formula & symmetry & theory & formation energy [eV/atom] \\
\hline
Cd12 Ge1 Se16 Zn3 & No. 217 & r²SCAN+rVV10 & -0.68 \\